When Mg at the Σ5 (310)[001] symmetric tilt grain boundary in fcc Rh (substituting for Rh, 1.09 solute atoms per nm²) is calculated with r2SCAN, the shortest Mg-Rh contact is 2.73 Å, the Bader partial charge on the Mg solute is 1.62 e and the normal expansion relative to the clean grain boundary is 0.01 Å.